Calculated properties

When tetragonal Ti2Os4GeAs in P4/mmm is calculated with r2SCAN, the magnetization M is 0.00 μB/atom.
When cubic Ti2Ru3RhSi2 in Pn-3m is calculated with r2SCAN, the magnetization M is 0.11 μB/atom.
When triclinic CsPb2InSe6 in P1 is calculated with HSEsol, the magnetization M is 0.00 μB/atom.
When Cd4Br3Cl5 in R3m is calculated with HSEsol, the magnetization M is 0.00 μB/atom.
We ran r2SCAN on pyrochlore TlTaO3 and found that its magnetization M is 0.00 μB/atom.
When orthorhombic CaB2C6 in Fmm2 is calculated with LDA, the magnetization M is 0.00 μB/atom.
When PaN2 in Fddd is calculated with PBEsol, the magnetization M is 0.00 μB/atom.
We ran HSE06+D3 on ScI3 in P63/mmc and found that its magnetization M is 0.00 μB/atom.
We ran PBE on monoclinic Lu5Mn2O12 in C2/m and found that its magnetization M is 0.00 μB/atom.
We ran r2SCAN+D4 on triclinic As3F13 in P1 and found that its magnetization M is 0.00 μB/atom.
We ran r2SCAN on hexagonal LuMnNi4 in P6_3mc and found that its magnetization M is 0.97 μB/atom.
When orthorhombic Ti2SiO6 in Fdd2 is calculated with r2SCAN+U, the magnetization M is 0.00 μB/atom.
When cubic Sc2OsPd in Fm-3m is calculated with r2SCAN, the magnetization M is 0.00 μB/atom.
We ran r2SCAN on tetragonal HfNbIr3Zn in P4/nmm and found that its magnetization M is 0.00 μB/atom.
When hexagonal Zr5Pb3 in P6_3/mcm is calculated with r2SCAN, the magnetization M is 0.00 μB/atom.
When monoclinic TlCr3V2Se8 in C2/m is calculated with r2SCAN (remark: the magnetic order is undecided), the magnetization M is 0.50 μB/atom.
We ran r2SCAN+U on monoclinic Mn2Fe3VO8 in C2/m and found that its magnetization M is 1.50 μB/atom.
When trigonal Ba3Gd2Co2O10 in P321 is calculated with r2SCAN, the magnetization M is 0.00 μB/atom.
We ran r2SCAN+rVV10 on monoclinic BaGa2Ge2O8 in C2/c and found that its magnetization M is 0.00 μB/atom.
When monoclinic Ni3P4 in P2_1/c is calculated with PBE, the magnetization M is 0.00 μB/atom.
We ran r2SCAN on LiSbSi2O6 in Cc and found that its magnetization M is 0.00 μB/atom.
We ran PBE on monoclinic Na2Cr2SiO6 in Cm and found that its magnetization M is 0.00 μB/atom.
We ran r2SCAN+U on CaWO4 in I41/a and found that its magnetization M is 0.00 μB/atom.
We ran r2SCAN on cubic KCaRhH6 in F-43m and found that its magnetization M is 0.00 μB/atom.